Calculated properties

Crystal, System, Theory, Remark, "Adsorption energy, negative when adsorption is favourable [eV]"
MeOH adsorbed on α-quartz SiO2(0001) with 9.7 geminal silanols per nm², "coverage 0.70 per nm², intact", r2SCAN+rVV10, this method missed its lab check, -0.65